DFT results

optB88-vdW//rev-vdW-DF2 gives the elementary step CCHC(C)CH(C)O* + * → CCHC(C)CHO* + C* on Ru(10-11) (remark: the same calculation in rev-vdW-DF2 missed its lab check) an activation energy from the adsorbed reactant of 0.47 eV. DFT (r2SCAN) gives H interstitial near the Si(001) interface with Al2O3 (7.9 Å into the Si from interface 2, the lower (001) face of Si against Al2O3, bonded to 2 Si at charge +1, bonded to 1 Si at charge -1) (remark: one site in one model; the same calculation in HSE06 missed its lab check) a U_eff (q = 0) of 0.04 eV. ωB97M-V//ωB97X-D3(BJ) gives the reaction IrH(PF3)4(g) + e⁻ → IrH(PF3)3⁺(g) + PF3(g) + 2e⁻ (remark: not checked against measurements) a thermochemical threshold at 0 K of 10.11 eV. r2SCAN+rVV10 predicts that atomic Cl adsorbed on TiN(111), with a full layer of F in the places of the next N (adsorbate surface density 1.08 × 10¹⁸ m⁻²) (remark: not checked against measurements; an idealized termination; a bond of the surface opens) has an energy of adsorption, negative when adsorption is favorable of -2.86 eV and a ΔE_ads relative to ½ Cl2(g) of -1.55 eV. scalar-relativistic LDA predicts that a single gas-phase pair of neutral B and Cr atoms (most stable electronic state found, E = 0 for the dissociated atoms) (remark: not checked against measurements) has an interatomic potential energy U(r) at r = 1.4 Å of -0.445 eV, an interatomic potential energy U(r) at r = 1.5 Å of -1.409 eV and an interatomic potential energy U(r) at r = 1.6 Å of -1.879 eV. B2GP-PLYP-D3(BJ)//ωB97X-D3(BJ) predicts that the gas-phase dissociative electron attachment e⁻ + StBu → tBu⁻ + S (parent molecule: tert-butanethiyl radical) (remark: not checked against measurements) has a thermochemical threshold at 0 K of 3.02 eV. HSE06-D3(BJ)//r2SCAN+rVV10 predicts that the etch step (*C)SiH3 + H(g) → *C• + SiH4(g) (H• breaking the last Si-C back bond, from the Si side; once the site has reacted with 2 H2) on 4H-SiC(0001):H (1 H per top Si) (0.98 nm² slab model) (remark: not checked against measurements; on the hexagonally stacked one of this polytype's two terraces) has an adsorption energy E_ads before reaction (negative = exothermic) of -0.02 eV. PBEsol on HSE06 geometries predicts that Cu on Hf's site in monoclinic HfO2 [P21/c] (charge 0, spin 1/2, about C1 symmetry, nucleus: Cu with 4 O at 1.81 to 1.89 Å, part of the defect, 3.06 Å from the atom with the most spin) (remark: not checked against measurements; a lower, rearranged state exists) has a ⁶³Cu NQCC (eQV_zz/h) of 75.1 MHz. ωB97M-V/SMD//B3LYP-D4 with 12 explicit outer waters gives [Pd(C6H5N3)(H2O)3]²⁺ in aqueous solution (square planar, singlet, ligand bound by 1 ring N, protonated at ring N; ligand, in any protonation state: benzotriazole) a total charge on the outer waters from IAO population analysis of 0.58 e. r2SCAN-D4//ωB97X-D3(BJ) gives the gas-phase reaction HfCpCl3 + SiH3NHSiH3 → Hf(N(SiH3)2)CpCl2 + HCl (second reactant: a molecular model of an imide bridge; surface modeled: silicon nitride) (remark: not checked against measurements) a reaction enthalpy ΔHr (298 K) of 69.3 kJ/mol. ωB97M-V//ωB97X-D3(BJ) predicts that gaseous SiHBr2I (name: dibromoiodosilane) has a first vertical ionization energy of 9.95 eV and an adiabatic ionization energy of 9.66 eV. r2SCAN+rVV10 gives the reaction O-H* + Ru(cymene)(chd) → O-Ru(cymene)(chd·H)* (Ru(cymene)(chd) = (1,3-cyclohexadiene)(p-cymene)ruthenium) on methylated amorphous SiO2 (a model of SiOCH), with 2.8 Si-CH3 and 1.4 OH per nm² (1.45 nm² cell) (remark: one patch of a glass that a learned potential made; the slab may have a lower form) an interatomic distance across the newly formed H–C bond in the relaxed product of 1.09 Å and an interatomic distance across the newly formed Ru–O bond in the relaxed product of 2.15 Å.